Calculated properties

| formula | symmetry | functional | remark | mixing energy relative to CdZnGeS4 and CdZnSiS4 in the Imma structure [meV/atom] |
|---|---|---|---|---|
| Cd2Zn2SiGeS8 | C2/m, monoclinic | DFT-PBEsol | doubtful: it includes the strain energy of another functional's geometry | -0.047 |